Within r2SCAN meta-GGA, trigonal Y2Ga7 (P-3m1, no. 164) is found to have a magnetic moment of 0.00 μB/atom.
cotunnite-type CaF2 was studied in r²SCAN+rVV10, where its magnetic moment equals 0.00 μB/atom.
CaHfSi2O7 (C2) was studied in r2SCAN meta-GGA, where its magnetic moment equals 0.00 μB/atom.